DFT results

| Compound | Symmetry | Case | Functional | Lowest optical phonon frequency at Γ (imaginary shown as negative) [cm-1] |
|---|---|---|---|---|
| ZrCuSn | P6$_3$mc | +0.5% (0001) biaxial strain | HSE06 | 81.64 |
| MnRhF$_6$ | R$\bar{3}$ | with the lattice vectors of CoRhF$_6$ | PET-OMat-S (machine-learned potential) | 124.9 |